Computed values

Ti3Mn2 (P4/mmm) by r2SCAN meta-GGA -> L* 74, colour parameter a* 1, CIELAB b* -2, chroma C* 2